Calculated properties

amorphous In-Ga oxide (In:Ga = 2:1), Ga atom (bonded to 4 O; 3.86 Å from the defect) at an O vacancy holding two H (charge 0; as two H on metals; the missing O was bonded to 1 In and 2 Ga; nearest metals Ga at 1.9 Å, Ga at 2.0 Å, In at 2.5 Å, In at 3.1 Å and In at 3.3 Å)
functional: r2SCAN
remark: such values missed their lab check; a learned potential made the glass
⁷¹Ga quadrupole coupling constant (C_Q): 29.7 MHz
η (EFG): 0.61

GaN [P63mc], N_i at a pure-edge threading dislocation with b = 1/3⟨11-20⟩, Burgers vector 1/3⟨11-20⟩, line along [0001], glide plane (1-100), core structure: 8 ring, one defect per 10.4 Å of line
functional: r2SCAN
distance r from the core center, most stable site, charge state 0: 1.4 Å
excess Voronoi volume of its most stable site in the clean dislocation core, for charge state 0: 7.9 %

NiAl [Pm-3m], Cl randomly substituted for Ni, mean over directions with stationary atoms, defect-to-lattice-site ratio 2.8:100, or 6% of the nickel positions
functional: r2SCAN + Kubo-Greenwood on PBEsol geometries
residual electrical resistivity: 46.8 μΩ·cm
residual electrical resistivity normalized by defect concentration: 17 μΩ cm per % of sites

dissociation of adsorbed RuOF4 into adsorbed RuOF3 and F on Al-precovered Ru(0001) (13.8 Al atoms per nm²), 1.02 nm² of surface per periodic cell
functional: harmonic transition-state theory on RPBE//rev-vdW-DF2
remark: may be too fast, as any rise to the separated fragments isn't counted; further bonds break past the saddle
common logarithm of the reaction probability per molecule striking the surface from the gas at 300 °C: 0.0

a-Ga-Zn-O (cation ratio Ga:Zn = 1:1), Ga atom (bonded to 4 O; 3.41 Å from the defect) at interstitial H (charge -1; as a hydroxyl; nearest metals Zn at 2.5 Å, Zn at 2.6 Å, Zn at 3.0 Å, Ga at 3.0 Å and Zn at 3.2 Å)
functional: LAK on r2SCAN geometries
remark: such values missed their lab check; a learned potential made the glass; metals trap two of the electrons; the sign means little, as η is near 1
⁷¹Ga quadrupole coupling constant (C_Q): -8.8 MHz

polar o-Hf0.5Zr0.5O2 with 12.5% of the cations replaced by Ti, (001) film, +2% biaxial strain, Hf14Zr14Ti4O64 SQS cell, homogeneous polarization switching with polar and spacer layers interchanged
functional: r2SCAN+rVV10
mean anion displacement relative to the cations: 0.428 Å
path-averaged effective charge of an anion: -1.86 e

Si(111), with one H on each top Si atom, etch step (*Si)3Si(OH) + H2O2(g) → (*Si)2Si(OH)2 + *Si(OH) (H2O2 breaking the Si-Si back bond), 1.15 nm² cell
functional: r2SCAN+rVV10
remark: its k-points omit Γ, so the gap may be too wide
calculated band gap of the thin slab before the reaction step, including surface states: 1.42 eV
calculated thin-slab band gap including surface states after the reaction step and removal of any gaseous product: 1.53 eV

tetragonal (P42/nmc) Hf0.25Zr0.75O2:Ba with Ba at a cation-site fraction of 3.12% and compensating V_O at an O-site fraction of 1.56%, unstressed, disorder represented by a single Zr24Hf7BaO63 quasirandom cell
functional: r2SCAN
remark: the same calculation in r2SCAN+rVV10 missed its lab check; the tetragonal cell is distorted, and is tetragonal only on average
orientationally averaged static dielectric constant, clamped cell: 43.1
lowest principal clamped static permittivity ε^S: 24.1
intermediate principal static dielectric constant at constant strain: 47.4
maximum principal value of the clamped static dielectric tensor (constant strain): 57.7

H/h-BN (one atom on a free-standing monolayer with a single B vacancy)
functional: r2SCAN+rVV10
remark: barely checked against measurements
binding energy at the most stable site (relative to the free atom, positive if bound): 5.06 eV
deepest-site energy with respect to half a H2 molecule: -2.73 eV
ΔE_trap at the deepest site (relative to a pristine-sheet adatom, negative if trapped): -4.99 eV

gas-phase abstraction Mo(PhMe)2 + H → Mo(cyclo[C(CH2)CHCHCHCHCH])(PhMe) + H2
functional: transition-state theory with Eckart tunneling on PW6B95-D3(BJ)//ωB97X-D3(BJ)
remark: not checked against measurements
common logarithm of the high-pressure limiting rate coefficient in cm³ molecule⁻¹ s⁻¹ at 100 °C: -13.2
common logarithm of the high-pressure limiting rate coefficient in cm³ molecule⁻¹ s⁻¹ at 200 °C: -12.7
common logarithm of the high-pressure limiting rate coefficient in cm³ molecule⁻¹ s⁻¹ at 300 °C: -12.3
common logarithm of the high-pressure limiting rate coefficient in cm³ molecule⁻¹ s⁻¹ at 400 °C: -12.0

α-cristobalite SiO2(101) with a single-silanol density of 4.9 nm⁻², reaction O-H* + Si2Cl6 + NH3 → O-Si(SiCl3)Cl2* + NH3·HCl (first ligand exchange; SiCl3 = trichlorosilyl), calculated in a cell of 1.63 square nanometers
functional: RPBE//r2SCAN+rVV10
remark: not checked against measurements
E_ads of both molecules co-adsorbed before reaction, negative when bound: 0.05 eV

tetragonal (P42/nmc) Hf0.25Zr0.75O2:Al with Al at a cation-site fraction of 12.5% and compensating V_O at an O-site fraction of 3.12%, unstressed, disorder represented by a single Zr21Hf7Al4O62 quasirandom cell
functional: r2SCAN+rVV10
remark: the tetragonal cell is distorted, and is tetragonal only on average
effective coordination number (ECN) of O: 3.1
average length of bonds to O: 2.085 Å

α-Al2O3, N(O)-Zn(Al) pair, charge 0, spin 1, about C1 symmetry, nucleus: Al with 5 O at 1.84 to 1.97 Å and 1 N at 1.90 Å, 1.9 Å from the atom with the most spin
functional: DD-PBE0 on HSE06 geometries
²⁷Al quadrupolar coupling constant: -4.30 MHz
Voronoi spin population of the atom: -0.004 electrons

gas-phase dissociation CrO2(NEtMe)2⁻ → CrO(NEtMe)2⁻ + O
functional: ωB97M-V//ωB97X-D3(BJ)
remark: not checked against measurements; the double hybrid and the other functionals disagree
ΔE_diss(0 K): 5.27 eV

HfO2 [Pca21], C(O)-La(Hf) pair, charge 0, spin 1/2, on the O site with 4 Hf at a mean 2.18 Å, about C1 symmetry, nucleus: Hf with 6 O at 1.99 to 2.30 Å and 1 C at 2.17 Å, 2.17 Å from the atom with the most spin
functional: HSE06
remark: the electron may be partly the host's own
Voronoi spin population of the atom: 0.022 electrons
l = 1 component of the spin population in the atom's PAW sphere: 0.001 electrons
d-orbital spin population in the atom's PAW sphere: 0.020 electrons

tetragonal ZrO2:Ca,Ta (P42/nmc, 6.25% Ca and 12.5% Ta relative to all cations), unstressed, disorder represented by a single Zr26Ta4Ca2O64 quasirandom cell
functional: PBEsol
remark: not checked against measurements
shortest lattice parameter of the pseudocubic cell: 5.068 Å
second-longest pseudocubic lattice parameter: 5.079 Å
longest edge of the pseudocubic cell: 5.180 Å